r²SCAN ΔSCF on HSE06 geometries run on HfO2 layer on the (001) surface of silicon, Hf atom (bonded to 5 O at 1.96 to 2.15 Å; 3.7 Å from the defect's centre; 2.3 Å into the amorphous HfO2 from the interface) at a Si vacancy (charge 0; 0.4 Å into the Si from the interface) in a stack (remark: atoms' shifts narrowly missed their lab check; one small model of the interface; the frozen core made Hf's shifts 21% too large in test molecules) finished: Hf 4f chemical shift from the average binding energy in the bulk-like region of the amorphous HfO2 in the absence of the defect = 0.13 eV
HSE06 ΔSCF run on amorphous HfO2 on amorphous Al2O3, Hf atom (bonded to 7 O at 2.02 to 2.36 Å; 1.7 Å from the defect's centre; 0.6 Å into the amorphous HfO2 from the interface) at an O vacancy (charge +2; 0.5 Å into the amorphous HfO2 from the interface) in a stack (remark: atoms' shifts narrowly missed their lab check; one small model of the interface; includes a wider rearrangement of the stack; atoms move off their sites; the frozen core made Hf's shifts 21% too large in test molecules) finished: Hf 4f chemical shift from the average binding energy in the bulk-like region of the amorphous HfO2 in the absence of the defect = 0.77 eV
PBEsol ΔSCF on r²SCAN geometries run on ZrHfO4 (space group Pc), nearest-neighbor La_Hf–V_O pair, polar orthorhombic phase, Hf and Zr in alternate (001) planes, charge +1, on the O site with 2 Hf at 2.04 to 2.13 Å and 1 Zr at 2.17 Å, atom: Hf with 6 O at 1.99 to 2.23 Å, 2.4 Å from the defect (remark: such values missed their lab check, which had only other elements; the frozen core may make Hf's shifts 10 to 20% too large) finished: Hf 4f XPS chemical shift relative to the defect-free host = 0.15 eV
r²SCAN ΔSCF run on β-Si3N4, nearest-neighbor Hf_Si–P_Si pair, charge -1, atom: Hf with 5 N at 2.01 to 2.30 Å, part of the defect (remark: such values missed their lab check, which had only other elements; the frozen core may make Hf's shifts 10 to 20% too large) finished: Hf 4f XPS chemical shift vs. Hf on the Si site (q = 0) = -0.12 eV, Hf 4f BE shift due to initial-state effects, relative to the Hf-on-Si defect at q = 0 = 0.00 eV, core-hole screening contribution to the Hf 4f binding-energy shift with respect to substitutional Hf_Si with charge 0 = -0.12 eV